- clean (111) surface of platinum, surface Pt atom (bonded to 9 Pt, and to 2 C of the adsorbate; 0.1 Å above the adsorbate-free surface's top heavy atom; one of 2 alike) beside intact adsorbed pyridine, surface concentration Γ = 0.94 nm⁻²: RPBE ΔSCF on r²SCAN+rVV10 geometries (remark: its lab check passed, but had no case like this) Pt 4f7/2 binding energy (referenced to the Fermi level, calibrated to one measured line) 71.55 eV, platinum 4f7/2 core-electron binding energy shift (ΔCEBE) from the same level in the substrate 0.49 eV